Calculated properties

Q: What does DFT (r2SCAN) give for a Zn atom (bonded to 4 O; 3.51 Å from the defect) at an O vacancy (charge 0; the missing O was bonded to 1 In, 1 Ga and 1 Zn; nearest metals Zn at 1.4 Å, Ga at 1.7 Å, In at 1.9 Å, Zn at 2.8 Å and Zn at 3.4 Å) in amorphous InGaZnO4 of low density (5.53 g/cm³) (remark: not checked against measurements; a learned potential made the glass; with the core hole its sign may differ)?
A: The Zn 1s BE shift (initial state only) vs. mean Zn BE of the defect-free film is 0.31 eV and the change in the atom's initial-state Zn 1s binding energy on introducing the defect is -0.12 eV.